Calculated properties

TiC(001)/P4mm-KNbO3(001)/TiC(001) capacitor under short-circuit boundary conditions, 17 cation planes thick, ending in KO, rock-salt TiC strained to fit the film, abrupt single-domain model / TASK on r²SCAN+rVV10 geometries (remark: the same calculation in r2SCAN+rVV10 missed its lab check; the electrode is strained by up to 8.1%; sensitive to the k-mesh; carriers spilled into the film in r2SCAN+rVV10, so barriers and fields reflect a pinned band edge, not the interface; includes any change in the interface's bonding) / electron barrier with polarization pointing away from the electrode minus that with it pointing toward the electrode: 0.95 eV
short-circuited Pt(001)/wurtzite AlN(0001)/Pt(001) capacitor, 8 cation planes thick, fcc Pt strained to fit the film, abrupt single-domain model / TASK on r²SCAN+rVV10 geometries (remark: the same calculation in r2SCAN+rVV10 missed its lab check; includes any change in the interface's bonding) / electron barrier with polarization pointing away from the electrode minus that with it pointing toward the electrode: -0.20 eV
a shorted capacitor of wurtzite AlN (0001) between TiN(110) electrodes, 8 cation planes thick, rock-salt TiN strained to fit the film, abrupt single-domain model / PBEsol with a finer k-mesh on r²SCAN+rVV10 geometries (remark: the same calculation in r2SCAN+rVV10 missed its lab check; the electrode is strained by up to 6.0%; includes any change in the interface's bonding) / electron barrier with polarization pointing away from the electrode minus that with it pointing toward the electrode: 1.39 eV
zero-bias junction of FE Hf0.5Zr0.5O2(001) (Pca2_1) with Ti-terminated TiN(111) on both sides, 8 cation planes thick, ordered alloy, rock-salt TiN strained to fit the film, abrupt single-domain model, polarization counted from cubic fluorite, with 1 O removed for each outermost cation at its top interface, at the top electrode / PBEsol on r²SCAN+rVV10 geometries (remark: the same calculation in r2SCAN+rVV10 missed its lab check; a band edge is near the Fermi level in r2SCAN+rVV10, so carriers may spill into the film; includes any change in the interface's bonding) / electron barrier with polarization pointing away from the electrode minus that with it pointing toward the electrode: 0.72 eV
hexagonal wurtzite GaN(0001) slab between the C-terminated (111) surfaces of two TaC electrodes shorted together, 8 cation planes thick, rock-salt TaC strained to fit the film, single domain / PBEsol with a finer k-mesh on r²SCAN+rVV10 geometries (remark: the same calculation in r2SCAN+rVV10 missed its lab check; an interface reacted; includes any change in the interface's bonding) / electron barrier with polarization pointing away from the electrode minus that with it pointing toward the electrode: -0.76 eV
zero-bias MIM junction of FE ZrO2(001) (Pca2_1) with V(110) on both sides, 8 cation planes thick, bcc V strained to fit the film, abrupt single-domain model, polarization counted from cubic fluorite / spin-polarized r²SCAN+rVV10 on geometries relaxed without spin (remark: the same calculation in r2SCAN+rVV10 missed its lab check; a band edge is near the Fermi level in r2SCAN+rVV10, so carriers may spill into the film; includes any change in the interface's bonding) / electron barrier with polarization pointing away from the electrode minus that with it pointing toward the electrode: 0.63 eV
short-circuited Al(111)/wurtzite ZnO(0001)/Al(111) capacitor, 8 cation planes thick, fcc Al strained to fit the film, single domain / RPBE on r²SCAN+rVV10 geometries (remark: the same calculation in r2SCAN+rVV10 missed its lab check; an electrode reconstructed; an interface reacted; sensitive to the k-mesh; carriers spilled into the film in r2SCAN+rVV10, so barriers and fields reflect a pinned band edge, not the interface; includes any change in the interface's bonding) / electron barrier with polarization pointing away from the electrode minus that with it pointing toward the electrode: -0.06 eV
(001)-oriented ferroelectric BaTiO3 film (P4mm) sandwiched between short-circuited ruthenium-terminated RuAl(001) electrodes, 16 cation planes thick, ending in TiO2 below and BaO above, CsCl-type RuAl strained to fit the film, abrupt single-domain model, at the bottom electrode / spin-polarized r²SCAN+rVV10 on geometries relaxed without spin (remark: the same calculation in r2SCAN+rVV10 missed its lab check; the electrode is strained by up to 5.9%; carriers spilled into the film in r2SCAN+rVV10, so barriers and fields reflect a pinned band edge, not the interface; includes any change in the interface's bonding) / electron barrier with polarization pointing away from the electrode minus that with it pointing toward the electrode: 0.60 eV